RPBE//r²SCAN+rVV10 run on clean (110) surface of Mo, reaction WCl4* → WCl3* + Cl* (further dissociation; following WCl5 → WCl4* + Cl*; the grafted W is bonded to four Mo of the surface), periodic surface cell, 1.12 nm² (remark: not checked against measurements) finished: energy of reaction to the product, lowest-energy site found = 0.13 eV
optB88-vdW//rev-vdW-DF2 run on splitting of surface-bound C₂H₂ into 2 surface-bound CH fragments on ruthenium(0001) with a pre-existing oxygen coverage of 3.9 atoms per nm², cell cross-section 1.02 nm^2 (remark: not checked against measurements) finished: reaction energy at infinite separation of the adsorbed species = 0.01 eV